Computed values

We ran r²SCAN+rVV10 on Pb substituting for Sn in HfZr2SnSe8 (space group P-3m1) (1 in 4) and found that its substitution energy is 1.08 eV. We ran SevenNet-l3i5 (machine-learned potential) on a neutral Ta-on-Co antisite (TaCo) (8-fold site) in Sc3TaCo4 (space group No. 123) (32-atom simulation cell, with respect to the elemental phases) and found that its defect formation energy is 2.78 eV. When Ga8SeS7 (space group Cm) is calculated with vdW-DF2 (remark: doubtful: it includes the strain energy of another functional's geometry), the energy of formation is -0.69 eV per atom. When germanium disulphide (space group No. 137) is calculated with HSE06+D3(BJ), the calculated widest gap near the Fermi level is 2.364 eV and the calculated gap between filled and empty levels is 2.364 eV. When GeS2 (phase not stated) is measured, the band gap is 3.4 eV. We ran DFT-HSE06 on the (100) face of MgAg2SiTe4 (space group No. 121) (t_film = 15.7 Å) and found that its surface energy is 0.42 J/m². We ran DFT-r2SCAN on the (11-20) surface of Li4BaBi2 (space group R-3m) (12.1 Å film) and found that its surface energy is 0.60 J/m². When Pt-site Co (CoPt) (4-fold site) in Ba2Pt3CuGe4 (space group No. 21) (substitution level 1/9) is calculated with MACE-MPA-0 (machine-learned potential), the substitution energy is 1.34 eV. When ScInCrF6 (space group No. 5) is calculated with DFT-HSE06, the lattice constant a is 5.847 Å, the lattice constant b is 9.513 Å, the lattice constant c is 5.975 Å, the density is 3.256 g/cm³, the mean distance to the nearest neighbour is 2.053 Å and the β of the conventional cell is 91.08 °. When C substituting for B in Cr2NiB2 (space group P4/mbm) (1 in 16) is calculated with DFT-r2SCAN, the substitution energy is 1.39 eV. When a neutral Pb vacancy (VPb) in caesium lead triiodide (space group No. 63) (30-atom host supercell) is calculated with DD-r²SCANH (remark: doubtful), the net spin moment of the cell is 2 μB. We ran DFT-r2SCAN on K3Cl2I (space group No. 164) and found that its calculated band gap is 4.27 eV. We ran DFT-HSE06 on the (001) surface of Rh2Sn (space group Pnma) (8.0 Å film) and found that its calculated band gap is 0.00 eV. We ran rMS-RPBEl on the (11-20) face of KLi2LuSb2 (space group No. 164) (t_film = 4.6 Å) and found that its electron affinity is 2.27 eV. When Pt substituting for Rh (site 1 of 3) in Sc2Ir3Rh3B4 (space group P2/m) (1 in 6) is calculated with SOGGA11, the substitution energy is 0.11 eV. When the (110) face of Ti5Pd (space group No. 123) (t_film = 8.2 Å) is calculated with DFT-HSE06 (remark: doubtful: it includes the strain energy of another functional's geometry), the surface energy is 1.77 J/m². When the (10-10) face of TaRu5 (space group No. 189) (t_film = 8.2 Å) is calculated with DFT-PBEsol, the work function is 4.61 eV.